Calculated properties

Q: What does DFT (LDA) give for the (100) surface plane of Hf2Ni2Al (space group P4/mbm) (3.5 Å thick film)?
A: The work function is 3.54 eV.

Task: estimate the DFT-HSE06 result for a slab model of the (0001) surface of Sb (t ≈ 15 Å, outermost Sb atoms replaced with Ge) (remark: doubtful: this k-mesh is coarse for a metal).
Answer: work function 4.74 eV